Computed values

Formula  Space group  System  Functional  Remark  Result
CrS₂ (chromium disulfide)  I4̄2d, #122  -  rev-vdW-DF2  -  calculated density 3.023 g cm⁻³; ⟨d_NN⟩ 2.172 angstrom; a 5.101 angstrom; unit-cell parameter c 9.808 angstrom; min. NN distance for Cr 2.172 angstrom
Sb₃As  R3̄m, #166  biaxially strained by +1.5% in the (0001) plane  PBEsol  -  theoretical E_g 0.0 eV
WMo₃S₃Se₅  P3m1, #156  -  PET-MAD-S 1.6+D3(BJ) (machine-learned potential)  -  atomic volume 20 Å^3/atom
Ga₃As₂Sb  I4̄m2, #119  -  PBEsol  -  elastic modulus C44 45.59 GPa; Poisson's ratio from the Hill-averaged bulk and shear moduli 0.249; empirical Vickers hardness estimate 5.532 GPa; aggregate compressional wave velocity V_P 4.502 km s⁻¹; transverse acoustic velocity v_T in polycrystalline form 2.603 km s⁻¹; Debye temperature from elastic constants 295.8 K
AuCuCd2Pb2  F222  +3% uniaxial strain along [001]  PET-OMAD-S (machine-learned potential)  -  total energy per atom referenced to zero strain 2.216 meV per atom; uniaxial stress σ (positive in tension) 1.163 GPa
CsTlTiBr₆  P3m1, #156  -  PBEsol  without LO-TO splitting  highest phonon wavenumber at q = 0 (without LO–TO splitting) 251 cm-1
Ge₃SiC₂  P3m1, #156  -  PBEsol  -  atomic volume 17 Å^3/atom
W₄Mo₃  I4mm, #107  -  vdW-DF-cx  doubtful: it includes the strain energy of another functional's geometry  formation energy from the elements 0.4 eV atom⁻¹